First-principles data

Within rev-vdW-DF2, CCHCHCHCC* + O* -> CCHCCHCC* + OH* on Ru (10-15) (remark: the barrier may be too low, as DFT didn't follow the whole path; the barrier may be far too high, as the path may not begin at the reactant's lowest pose) is found to have a C-H distance in the transition state (breaking bond) of 1.79 Å, a H-O distance in the transition state (forming bond) of 1.04 Å, a magnitude of the transition state's imaginary frequency (rigid slab) of 153 cm-1, a net Bader charge on the adsorbate in the transition state of -2.08 e and a zero-point correction to the forward barrier of -0.15 eV.